Task: estimate the r2SCAN+rVV10 result for Hg8Zn3MoTe12 [P1].
Answer: shear modulus 13 GPa and Young's modulus of elasticity 35 GPa

Q: What does r2SCAN meta-GGA give for a (001)-oriented surface of α-BaCaAlF7?
A: The ionisation energy is 7.62 eV.